transition-state theory on ωB97M-V//r²SCAN+rVV10 predicts that H2O adsorbed on a full inhibitor layer of acetic acid (bound by AcOH + OH* → C2H3O2* + H2O; 0.7 per nm²) on methyl-terminated amorphous SiO2 with residual OH (2.8 Si-CH3 and 1.4 OH per nm²), a model of SiOCH (1.45 nm² cell, gas at 10 Pa) (remark: r2SCAN+rVV10 missed its lab check on layers' densities and losses; one patch of a glass that a learned potential made; the slab may have a lower form) has a log10 θ_mol,eq (fractional, non-reactive) at 250 °C of -6.8.